Computed values

Task: estimate the LAK on r2SCAN geometries result for a Zn atom (bonded to 5 O at 1.90 to 2.18 Å) in am-InGaZnO4 (defect-free quenched configuration #2) (remark: such values missed their lab check; a learned potential made the glass).
Answer: ⁶⁷Zn quadrupolar coupling constant C_Q -18.0 MHz

Task: estimate the r2SCAN with semicore states result for a Zn atom (bonded to 4 O at 1.95 to 2.08 Å) in In-Ga-Zn oxide (amorphous, 1:3:2 metal atomic ratio) (defect-free quenched configuration #3) (remark: such values missed their lab check; a learned potential made the glass).
Answer: ⁶⁷Zn quadrupolar coupling constant C_Q 9.1 MHz